First-principles data

RPBE at r²SCAN's lattice gives Mg on Si's site next to interstitial O in 4H-SiC (P63mc) (4H polytype, charge +1, Cs symmetry, local vibrational mode: the only one, mainly a stretch of C-O) a ν_harm of 1263 cm⁻¹.
transition-state theory on r²SCAN+rVV10 gives the reaction As-As + HF → As-F + H-As of one molecule with one As-As bond in As2Se3 (amorphous) (representative site, As–As bond 2.46 Å, attacked As bound to 2 Se and 1 As, leaving As bound to 2 Se and 1 As at 88° and 105° to the bond) (remark: not checked against measurements; a learned potential made the glass; the highest of 2 saddles; no tunnelling or back reaction) a log10 of the pre-exponential factor in s⁻¹ at 25 °C, including the zero-point contribution of 13.8, a log10 of the rate constant in s⁻¹ from the pre-reaction complex at 400 °C of -1.8, a common logarithm of the rate per bond in s⁻¹ at sorption equilibrium with 1 bar of gas at 400 °C of -5.0, a log10 of the pre-exponential factor in s⁻¹ at 400 °C, including the zero-point contribution of 12.8, a log10 of the rate constant in s⁻¹ from the pre-reaction complex at 900 °C of 4.2 and a common logarithm of the rate per bond in s⁻¹ at sorption equilibrium with 1 bar of gas at 900 °C of -0.2.
PBEsol ΔSCF on r²SCAN+rVV10 geometries gives a Ga atom (in Cl5Ga2; bonded to 3 Cl, and to O of the surface) of the adsorbed product of the step O-H* + Ga2Cl6 → O-Ga2Cl5* + HCl on surface-hydroxylated (0001) α-Al2O3 (areal density of bridging OH = 15.3 nm⁻²) (at a coverage of 0.73/nm²) (remark: its lab check passed, but had no case like this; its calibration, in a metal, may not carry over; the product may have lower forms) a Ga 2p3/2 core-level binding energy (CLBE, from the surface's pre-adsorption vacuum level, aligned to one measured peak) of 1122.01 eV.
RPBE on r²SCAN geometries predicts that dissolved Mn in niobium nitride (P-6m2) (element-rich limits at μ_i = μ_i(pure element) or where a vacancy formation energy reaches zero, other compounds neglected) (remark: the same calculation in r2SCAN missed its lab check; this route is in doubt) has a Nb-rich equilibrium activation enthalpy of diffusion via V_N, with its most stable site as the zero of energy of 6.79 eV and a Q (V_N mechanism, equilibrium, N-rich, from the most stable site) of 12.52 eV.